Calculated properties

formula & case & functional & remark & electron affinity [eV] \\
\hline
GeSb$_2$S$_2$Te$_2$ & 2D form, -1.6% equibiaxial in-plane strain & LDA & doubtful & 5.6 \\